Computed values

Y4As3Te [Pmmm], Se incorporated on the Te sublattice, site fraction 1/4 by HSE06 hybrid DFT → substitutional energy -1.08 eV
RuCo3Si8 [Fmmm] by r2SCAN meta-GGA → electronic DOS in a window of about ±0.4 eV centered on the Fermi energy 0.408 states/eV per atom
Nb5Ru3 [P4/mmm], (110) surface, 11.2 Å film by r2SCAN meta-GGA → calculated E_gap 0.00 eV
FeCo3Ga2(110) [P4/mmm], t_film = 6.0 Å by HSE12s (remark: doubtful) → E_vac − E_F 4.31 eV
MgNi2H3 [Cmce], (110) surface, 9.9 Å film by PET-OMat-S (machine-learned potential) → surface energy 0.85 J m⁻²
CoCu2Al8 [C2/m], (001) surface, 9.9 Å film by DFT (PBEsol) → electronic DOS in a window of about ±0.2 eV centered on the Fermi energy 0.290 states/eV per atom
ordered Hf0.5Zr0.5NbSn [Fmm2] by DFT (PBEsol) → volume per atom 20.5 Å³/atom
zinc oxide [R3m], N incorporated on the O sublattice (site 3 of 4), 25% N doping by r²SCAN+D3(BJ)-ATM (remark: doubtful) → calculated widest band gap in the vicinity of the Fermi level 0.346 eV [measured: undoped ZnO (hexagonal): band gap = 3.3 eV (4 K, direct)]
Y2OS2 [P2_1/c], Br incorporated on the S sublattice (5-fold site), site fraction 1/16 by r2SCAN meta-GGA → cell spin magnetic moment 0.992 μB, maximum atom-resolved spin moment 0.057 μB
SnTe [Pnma], sheet, 1 layer by DFT-LDA (remark: doubtful: it includes the strain energy of another functional's geometry) → heat of formation -0.11 eV/atom
Ac2Cu2O5(110) [C2/m], t_film = 7.8 Å by r2SCAN meta-GGA → average distance from each atom to its closest neighbor 1.969 angstrom, film thickness (nucleus to nucleus) 6.958 angstrom, min. internuclear distance 1.806 angstrom
CaCu2GeS4 [I-42m], Cl substituting for S, 1 in 16 by r2SCAN meta-GGA → cell spin magnetic moment 1 μB, maximum atom-resolved spin moment 0.176 μB
zinc bromide(110) [I-42d], t_film = 10.2 Å by PET-OMAD-S (machine-learned potential) → surface energy 0.22 J m⁻²
RbNbCl6 [R-3m], S incorporated on the Cl sublattice, site fraction 1/24 by DFT (PBEsol) → calculated widest band gap in the vicinity of the Fermi level 1.159 eV, calculated HOMO-LUMO energy gap ΔE_HL 0.223 eV
NbRh(010) [P2_1/m], t_film = 9.1 Å by GAM → electronic DOS in a window of about ±0.2 eV centered on the Fermi energy 1.163 states/eV per atom
C14 TiZn2 [P63/mmc], (10-10) surface, 8.6 Å film by PBEsol+DMFT → calculated E_gap 0.00 eV